First-principles data

Task: estimate the MACE-MPA-0 (machine-learned potential) result for HfNb2CN2 (space group #164).
Answer: elastic stiffness c44 151.6 GPa, Poisson's ratio νH in the Hill approximation 0.302, polycrystalline longitudinal sound velocity 6.614 km/s, transverse acoustic velocity vT in polycrystalline form 3.521 km/s and Debye temperature ΘD from the average sound velocity 520.9 K

Q: What does GGA-PBE give for Pd2TeSeS2 (space group P21) (at 6 GPa)?
A: The electronic density of states near the Fermi level (within about 0.4 eV) is 0.546 states/eV per atom.

Q: What does r2SCAN meta-GGA give for Sc3BN4 (space group Cmc21)?
A: The effective mass of electrons is 0.71 mₑ.

Task: estimate the GGA-PBEsol result for Sc2AlN3 (space group #164) (+1% uniaxial strain parallel to [11-20]).
Answer: volume per atom 10.3 Å3/atom